First-principles data

CH2CH(ads) on Mo(110) by rev-vdW-DF2 (remark: some starts fell apart, so it may be short-lived) -> shortest adsorbate-to-substrate C–Mo bond distance 2.21 Å, shortest adsorbate-to-substrate H–Mo bond distance 2.05 Å, r_max(C–H), adsorbate-internal bonds 1.15 Å, length of the C–C bond in the adsorbed state 1.48 Å